Simulation summary

Q: What does AM05 give for HfS [I41md] (-3% biaxial strain in the (001) plane)?
A: The wavenumber of the lowest-lying optical phonon at the Brillouin zone centre (negative if imaginary) is 130.5 cm-1.